{"formula": "BaSrHfTiO6", "sg": "F-43m", "xc": "MACE-MPA-0 (machine-learned potential)", "remark": "doubtful: the cell and its end members may not have kept one structure", "ΔH_mix relative to BaSrTi2O6 (Fm-3m) and BaSrHf2O6 (Fm-3m) [meV/atom]": 3.357}